First-principles data

DFT-HSE06 gives Cd2LaMg in Fm-3m a N(E) within ~0.2 eV of E_F of 0.392 states/eV per atom and a ⟨v_F⟩ of 7.210 10⁵ m/s. DFT (LDA) gives SnSc2ZnN4 in I-4 a computed minimum direct band gap of 2.666 eV. SevenNet-0 (machine-learned potential) gives AuSr2 in Fm-3m (remark: without LO-TO splitting) a highest optical phonon frequency at Γ of 106 cm-1. DFT-r2SCAN gives Ga2ZnAuLa in I-4m2 (at the lattice parameters of LaCuZnGa2) an average nearest-neighbour interatomic distance of 2.635 angstrom and an average distance from the Au site to its 4 nearest neighbors of 2.541 angstrom.